Q: What does PBEsol+D3(BJ) give for the (11-20) face of LiCl in P6_3/mmc (10.6-Å-thick slab)?
A: The VBM depth below vacuum is 7.87 eV.

Task: estimate the BEEF-vdW result for the (110) face of TiRuFeAl in F-43m (8.4-Å-thick slab).
Answer: net spin moment 0.23 Bohr magnetons per atom

Task: estimate the PBEsol result for the (11-20) face of Ru2CoNi3 in P3m1 (5.2-Å-thick slab).
Answer: density of states within about 0.2 eV of the Fermi energy 1.720 states/eV per atom, spin polarization near the Fermi level -45.06 % and largest on-site spin moment 1.823 Bohr magnetons

Q: What does HSE12s give for the (11-20) face of In5N3As2 in R-3m (5.2-Å-thick slab) (remark: doubtful: this k-mesh is coarse for a metal)?
A: The VBM depth below vacuum is 4.06 eV.

Task: estimate the rev-vdW-DF2 result for TiNb2N3 in P-6m2.
Answer: computed band gap 0.00 eV

Q: What does r²SCAN give for Mg2Sc3Ni3 in P6_3/mcm?
A: The density of states within about 0.4 eV of the Fermi energy is 0.756 states/eV per atom.

Q: What does HSE03 give for the (001) face of TiNiSi-type YPdAl (15.3-Å-thick slab)?
A: The vacuum work function is 3.22 eV.

Task: estimate the r²SCAN result for full-Heusler ScNi2In.
Answer: density of states within about 0.4 eV of the Fermi energy 0.650 states/eV per atom

Q: What does WC give for Sc substituting for Zr in half-Heusler ZrPdGe in F-43m (1 in 8) (remark: doubtful: it includes the strain energy of another functional's geometry)?
A: The energy of substitution is 0.15 eV.

Q: What does PBEsol give for the (100) face of HfCoGe in Pnma (9.6-Å-thick slab)?
A: The vacuum work function is 4.77 eV.

Task: estimate the HISS result for the (110) face of Nb2W2Mo in Fmm2 (5.2-Å-thick slab).
Answer: vacuum work function 4.00 eV

Q: What does r²SCAN+rVV10 give for the (10-10) face of PdNi2 in P-3m1 (9.0-Å-thick slab)?
A: The net spin moment is 0.66 Bohr magnetons per atom.